Calculated properties

Compound  Symmetry  Case  Functional  Average volume per atom [Å^3/atom]
Mn2Pb2Te5  P-3m1  -  rVV10  30.0
Cs2SiF6  Fm-3m  at 5 GPa  SevenNet-0 (machine-learned potential)  17.0